DFT results

Compound  Symmetry  System  Theory  Result
MgCdZn<sub>2</sub>Te<sub>4</sub>  I-42m  point defect H<sub>i</sub>, in the growth that favours it most  r2SCAN+rVV10 with HSE06 band edges  defect formation energy at the valence band maximum (q = +1) 1.01 eV; defect formation energy at the valence band maximum (q = -1) 3.09 eV
MgIn<sub>2</sub>SnAs<sub>4</sub>  I-42m  point defect Mg<sub>In</sub>, in the growth that favours it most  r2SCAN+rVV10 with HSE06 band edges  defect formation energy at the valence band maximum (q = 0) 0.96 eV; defect formation energy at the valence band maximum (q = -1) 0.99 eV